Simulation summary

| compound | space group | system | theory | remark | result |
|---|---|---|---|---|---|
| hexagonal Ti5Si3 | P63/mcm | solute Cu atoms, element-rich limits at μi = μi(pure element) or where a vacancy formation energy reaches zero, other compounds neglected | DFT-r2SCAN | this method missed its lab check | equilibrium Ea for Ti-vacancy-assisted diffusion from the ground-state site, Ti-rich 6.96 eV; Q (V_Ti mechanism, equilibrium, Si-rich, from the most stable site) 3.93 eV |
| TiN | Fm-3m | dissolved Co, rich limits set by the pure elements or spontaneous vacancies, ignoring other compounds | RPBE on r2SCAN geometries | the same calculation in r2SCAN missed its lab check | equilibrium Ea for Ti-vacancy-assisted diffusion from the ground-state site, Ti-rich 4.48 eV; Q (V_N mechanism, equilibrium, Ti-rich, from the most stable site) 2.38 eV; Q (V_Ti mechanism, equilibrium, N-rich, from the most stable site) 2.72 eV; equilibrium Ea for N-vacancy-assisted diffusion from the ground-state site, N-rich 7.68 eV |
| tetragonal Ti2N | P42/mnm | solute Ge atoms, element-rich limits at μi = μi(pure element) or where a vacancy formation energy reaches zero, other compounds neglected | DFT-r2SCAN | this method missed its lab check; this route is in doubt | equilibrium Ea for Ti-vacancy-assisted diffusion from the ground-state site, Ti-rich 7.48 eV; Q (V_Ti mechanism, equilibrium, N-rich, from the most stable site) 3.07 eV |